{"formula": "YPd₂Al", "sg": "P6₃/mmc", "case": "12 GPa", "xc": "r²SCAN", "lowest Γ-point phonon frequency excluding acoustic modes (imaginary reported as negative) [1/cm]": 86.53}